Task: estimate the r2SCAN meta-GGA result for Ti3VO8 in Immm.
Answer: largest atomic spin magnetic moment 0.853 μB

Task: estimate the r2SCAN+rVV10 result for a neutral molybdenum vacancy (next to 2 S) in WMo3S4Te4 in No. 25 (24-atom cell, from the pure elements).
Answer: defect formation enthalpy ΔH_f 4.2 eV

Task: estimate the r2SCAN meta-GGA result for the (010) surface of PtNi2Cu3 in Cm (7.8 Å film) (remark: doubtful).
Answer: workfunction 4.5 eV

Task: estimate the HSE12 result for the (010) facet of InAl4As3Sb2 in No. 8 (6.3 Å film) (remark: doubtful: it includes the strain energy of another functional's geometry).
Answer: γ_surf 0.7 J/m^2

Q: What does DFT (PBEsol) give for aluminum on the germanium site in Zr2TiGeO8 in No. 82 (1 in 4) (remark: doubtful: the moment doesn't fit the electron count, so bands are partly filled on this k-mesh)?
A: The computed max. energy gap near E_F is 3.160 eV and the computed gap between the highest occupied and lowest unoccupied levels is 0.000 eV.

Q: What does r2SCAN meta-GGA give for Rh3PtAl4 in No. 47?
A: The volume is 14 A^3/atom.

Q: What does HSE06 hybrid DFT give for KRbMnF5 in Pmmm?
A: The Θ_D (elastic) is 219.6 K.

Task: estimate the DFT-LDA result for a (001) film of Fe4Zn3 (about 10 Å thick ({100} on the underlying cubic axes), with Hg for the outermost Zn).
Answer: DOS within ~0.2 eV of E_F 1.162 states/eV per atom, spin polarization near the Fermi level 15.16 % and largest atomic spin magnetic moment 1.796 μB

Task: estimate the DFT (PBEsol) result for LiLuNiGe in No. 216.
Answer: hole conductivity effective mass (directional harmonic mean) 0.297 m0, shear modulus (VRH average) 60.86 GPa, VRH Young's modulus 153.1 GPa, elastic modulus C11 172.1 GPa and elastic modulus C12 72.15 GPa

Task: estimate the PET-OMat-S (machine-learned potential) result for Ca2Ir2Al in No. 71.
Answer: volume 21 A^3/atom

Q: What does HSE06 hybrid DFT give for a slab cut parallel to the (100) plane of HfTiV2O8 (about 10 Å thick (on the ordered crystal's own axes), with Se for the outermost O)?
A: The computed VBM–CBM gap is 0.0 eV.

Q: What does SevenNet-0 (machine-learned potential) give for sulfur on the oxygen site (4-fold site) in CaTiO3 in No. 74 (1 in 24)?
A: The ΔE_sub is 3.8 eV.